* triclinic Ga4STe3 (P1, No. 1): r2SCAN+D3(BJ) calculated widest gap near the Fermi level 0.918 eV, calculated gap between filled and empty levels 0.918 eV
* rhombohedral ScAlO3 (scandium aluminate) (R3c, No. 161), Ga_Al defect, 1 of 8 replaced: mBJ calculated widest gap near the Fermi level 5.878 eV, calculated gap between filled and empty levels 5.878 eV
* rhombohedral GePt2SiTi2 (R3m, No. 160), Zr_Ti defect (10-fold site), -0.8% (0001) biaxial strain ({111} of the parent cubic lattice), 1 out of 8 replaced: HSE06 calculated widest gap near the Fermi level 1.604 eV, calculated gap between filled and empty levels 1.604 eV
* cubic zinc telluride, V_Te^{0} defect, 32-atom host supercell: LDA calculated widest gap near the Fermi level 1.581 eV, calculated gap between filled and empty levels 1.581 eV [experiment: undoped ZnTe (cubic, F-43m): band gap = 2.26 eV (300 K)]
* tetragonal HfO4Sn (P-421m, No. 113): HSE06 calculated widest gap near the Fermi level 4.320 eV, calculated gap between filled and empty levels 4.320 eV
* trigonal Ga4Se3Te (P3m1, No. 156), V_Ga^{0} defect (site 3 of 4), 32-atom host supercell: PBE+D3(BJ) calculated widest gap near the Fermi level 0.362 eV, calculated gap between filled and empty levels 0.000 eV
* trigonal S3TeW2 (P3m1, No. 156): HSE06 calculated widest gap near the Fermi level 0.980 eV, calculated gap between filled and empty levels 0.980 eV
* MgScGaO4 (Imma), neutral Mg vacancy, 28-atom cell: HSEsol calculated widest gap near the Fermi level 2.498 eV, calculated gap between filled and empty levels 1.417 eV, net spin moment of the cell 2 μB, largest spin moment on one atom 0.439 μB
* HfSn3S8 (R-3m), In substituting for Sn, 1 in 6: PBE calculated widest gap near the Fermi level 0.665 eV, calculated gap between filled and empty levels 0.000 eV
* tetragonal O8SiTiZr2 (I-4m2, No. 119), Sb_Ti defect, 1 of 4 replaced: PBE calculated widest gap near the Fermi level 2.193 eV, calculated gap between filled and empty levels 0.382 eV
* trigonal SSeTe2Zn4 (P3m1, No. 156), V_Zn^{0} defect (next to 3 S and 1 Te), 32-atom host supercell: r2SCAN calculated widest gap near the Fermi level 1.707 eV, calculated gap between filled and empty levels 0.000 eV
* trigonal Mg2STe (P3m1, No. 156): r2SCAN calculated widest gap near the Fermi level 2.185 eV, calculated gap between filled and empty levels 2.185 eV